{"formula": "hydrogen diffusion via Si⁰–Si²⁺–O at the +1.0% strained Si(001)/SiO2 interface (model A, entry 30, d(Si–Si) = 2.39 Å, ∠Si–O–Si = 141°) for charge q = +1", "xc": "HSE06", "defect formation energy E_form (atom referenced to its energy in c-Si, reference host in the same charge state) [eV]": -1.53, "reaction energy ΔE for the diffusion step [eV]": 0.130, "migration barrier [eV]": 1.73}
{"formula": "aluminum migrating along the O-Ge-O linkage with germanium in place of Si(IV) in glassy SiO2 (model A, total charge +1, around site 76, Si-O-Si angles of 137° and 158°)", "xc": "HSE06 (VASP, on relaxed structures, arrangements: 3)", "defect formation energy E_form (atom referenced to its energy in c-Si, reference host in the same charge state) [eV]": -4.23}
{"formula": "Ga hopping along Si⁰-Si³⁺-O at a Si(110)/SiO2 interface, model E (entry 2: Si-Si 2.30 Å, Si-O-Si 121°) with charge +1", "xc": "HSE06 (CP2K, on relaxed structures, force limit: 0.5)", "defect formation energy E_form (atom referenced to its energy in c-Si, reference host in the same charge state) [eV]": -0.78}
{"formula": "interfacial B diffusion step in Si(110)/SiO2 (model E, entry 21, path Si⁰→Si²⁺→O, r(Si-Si) = 2.37 Å, θ(Si-O-Si) = 134°, charge = +1)", "xc": "HSE06 (CP2K, on a learned potential's structure)", "defect formation energy E_form (atom referenced to its energy in c-Si, reference host in the same charge state) [eV]": 1.00}
{"formula": "P hop in a-SiO2 structure F (total charge +1, Si⁴⁺–O–Si⁴⁺ path across site 5, θ(Si–O–Si) = 117°)", "xc": "r2SCAN (VASP, relaxed, arrangements: 3, force limit: 0.015)", "defect formation energy E_form (atom referenced to its energy in c-Si, reference host in the same charge state) [eV]": 2.48}
{"formula": "F hopping along Si³⁺-O-Si⁴⁺ at a Si(111)/SiO2 interface, model B (across 22: Si-O-Si 137°) at -2.4% strain with charge -1", "xc": "HSE06 (CP2K, on relaxed structures, arrangements: 3)", "defect formation energy E_form (atom referenced to its energy in c-Si, reference host in the same charge state) [eV]": -2.31}
{"formula": "gallium migrating along the O-Ge-O linkage with germanium in place of Si(IV) in glassy SiO2 (model A, total charge +1, around site 76, Si-O-Si angles of 137° and 158°)", "xc": "HSE06", "defect formation energy E_form (atom referenced to its energy in c-Si, reference host in the same charge state) [eV]": -2.47}